* Cu8Ga3 (C2/m): DFT (r2SCAN) states at the Fermi level 0.27 per eV per atom
* Ba2Pt4InSn (P-3m1): DFT (r2SCAN) permittivity at 633 nm (ε1) -3.9, permittivity at 633 nm (ε2) 7.4
* FeRh9Ir2 (P4/mmm), 193Ir Mössbauer spectrum: DFT (r2SCAN) isomer shift against Ir metal (Ir) 0.70 mm/s
* Ta6InSb (Pm-3): DFT (r2SCAN) shear modulus 42.5 GPa, Young's modulus 119 GPa, Poisson ratio 0.40, density 14.9 g/cm³, hydrostatic bulk modulus 190 GPa, universal anisotropy index 2.3
* K3Rh2IrO6 (C2/m): DFT (r2SCAN) electron mass (at 16° from a) 1.6 m_e, electron mass (along b) 1.8 m_e, electron mass (at 16° from the normal to the ab plane) 4.6 m_e
* PdBi2 (Fm-3m): r²SCAN+rVV10 interband ε2 (0.5 eV) 131, interband ε2 (0.75 eV) 88, interband ε2 (1 eV) 32, interband ε2 (1.25 eV) 18, interband ε2 (1.5 eV) 15, interband ε2 (2 eV) 22
* Nb6PdSn (Cmmm): DFT (r2SCAN) resistivity times mean free path along worst axis 17.1 ×10⁻¹⁶ Ω m²
* Ba2Rh3IrGe4 (P-4m2): DFT (r2SCAN) electrons per atom (filled shells, Ba 5p) 6.0, band centre from the Fermi level (filled shells, Ba 5p) -13.85 eV, electrons per atom (filled shells, Rh 4d) 8.4, band centre from the Fermi level (filled shells, Rh 4d) -2.94 eV, electrons per atom (filled shells, Ir 5d) 8.1, band centre from the Fermi level (filled shells, Ir 5d) -3.15 eV
* TaCoIr (P6_3/mmc): DFT (r2SCAN) electrons per atom (filled shells, Ta 5d) 4.0, band centre from the Fermi level (filled shells, Ta 5d) -3.67 eV, electrons per atom (filled shells, Co 3d) 7.8, band centre from the Fermi level (filled shells, Co 3d) -2.47 eV, electrons per atom (filled shells, Ir 5d) 7.9, band centre from the Fermi level (filled shells, Ir 5d) -3.98 eV
* Cs2AgFe3F12 (P-1): r²SCAN+U shifted to the HSE06 gap refractive index at long wavelengths 1.56, electronic permittivity 2.44, refractive index at 589 nm 1.59, birefringence at long wavelengths 0.081, birefringence at 589 nm 0.108, Abbe number 20
* YScRuO6 (P-31c): DFT (r2SCAN) elastic constant (C11) 275 GPa, elastic constant (C12) 137 GPa, elastic constant (C13) 111 GPa, elastic constant (C33) 167 GPa, elastic constant (C44) 79.9 GPa, elastic constant (C15) 18.5 GPa
* LuRuB2 (Pnma): DFT (r2SCAN) resistivity times mean free path along worst axis 24.7 ×10⁻¹⁶ Ω m²